Simulation summary

When MoRb₂Se₂S (space group C2/m) is calculated with r2SCAN+rVV10 shifted to the HSE06 gap, the refractive index n along [010] at λ = 589 nm is 2.07, the real part of the refractive index at 589 nm with the electric field 22° off the a axis is 2.35 and the refractive index at 58° from [001] at a wavelength of 589 nm is 3.57.
When Ta2Mo9 (space group C2/m) is calculated with DFT (r2SCAN), the C11 is 462 GPa, the C12 is 156 GPa, the C13 is 166 GPa, the C22 is 472 GPa, the C23 is 158 GPa and the C33 is 463 GPa.
We ran r2SCAN+rVV10 on ordered Hg₀.₅Cd₀.₅Te (space group Pbcn) and found that its intralayer electron effective mass is 0.20 m0, its density of states effective mass for electrons is 0.45 m0, its N_C (300 K) is 7.5e+18 cm⁻³, its energy offset of the second conduction band from the first is 0.00 eV, its m_h* is 0.90 m0 and its in-plane hole effective mass m*_h,∥ is 0.99 m0.
We ran r2SCAN+rVV10 on PaCe₂Rb₃S₆ (space group C2/m) and found that its magnetization is 0.13 T and its spin polarisation at the Fermi level is 87 %.
We ran r2SCAN+rVV10 on PaCa₂Na₃Se₆ (space group C2/m) and found that its energy separation between the two highest valence bands is 0.05 eV.
We ran DFT (r2SCAN) on Pd₂Co₂Hf₃As₄ (space group Pm) and found that its Co–As nearest-neighbor distance is 2.30 Å, its Pd–As nearest-neighbor distance is 2.48 Å and its Hf–As nearest-neighbor distance is 2.63 Å.
When Pd₈Sb₂Se (space group C2/m) is calculated with DFT (r2SCAN), the colour parameter L* is 75, the CIE a* is 2, the CIELAB b* (+ yellow, − blue) is 3 and the chroma C* is 4.
When AlSiP (space group P3m1) is calculated with DFT (r2SCAN), the density of states effective mass for electrons is 1.1 m0, the N_C (300 K) is 2.7e+19 cm⁻³, the energy offset of the second conduction band from the first is 0.44 eV, the m_h* is 0.53 m0, the hole DOS effective mass is 1.3 m0 and the valence band effective density of states N_v at 300 K is 3.8e+19 cm⁻³.
When PtB (platinum monoboride) (space group P1̄) is calculated with DFT (r2SCAN), the volume-specific absorption cross-section σ_abs/V of a small sphere in H₂O (400–700 nm) is 9.5 μm²/μm³ and the volume-specific absorption cross-section σ_abs/V of a small sphere in H₂O (700–1350 nm) is 8.3 μm²/μm³.
When PtLa₂P (space group R3̄m) is calculated with r2SCAN+rVV10, the P 3p orbital occupancy per atom is 3.7 and the band center ε_3p − E_F of occupied P states is -2.33 eV.
When Pt₃Pd₂W (space group Cmmm) is calculated with DFT (r2SCAN), the ε_1 at 633 nm is 4.8 and the imaginary part of the dielectric function at 633 nm is 45.
We ran DFT (r2SCAN) on AcScZn2Al2 (space group P-3m1) and found that its average QTAIM charge of Ac is 1.44 e, its average QTAIM charge of Sc is 1.44 e, its average QTAIM charge of Zn is -1.48 e and its average QTAIM charge of Al is 0.04 e.
We ran DFT (r2SCAN) on CrCu₃Te₃S (space group R3m) and found that its Te 5p orbital occupancy per atom is 4.5, its band center ε_5p − E_F of occupied Te states is -2.96 eV, its S 3p orbital occupancy per atom is 4.7 and its band center ε_3p − E_F of occupied S states is -4.05 eV.
When Pt₂Ru₃V₃ (space group Pmmm) is calculated with DFT (r2SCAN) (remark: metallic, and in good metals electrons carry most of the heat), the ratio of bulk to shear moduli (K/G) is 1.78, the v_l is 5.93 km/s, the shear sound velocity is 3.36 km/s, the average sound velocity is 3.74 km/s, the θ_Debye is 463 K and the minimum lattice thermal conductivity is 1.2 W/mK.
We ran hybrid DFT (HSE06) on RhMgY₂O₆ (space group R3) and found that its size of the largest magnetic moment inside any rhodium atomic sphere is 0.59 Bohr magnetons.
We ran DFT (r2SCAN) on FeV₁₁B₈ (space group P2/m) and found that its magnetization is 0.11 T and its spin polarisation at the Fermi level is 29 %.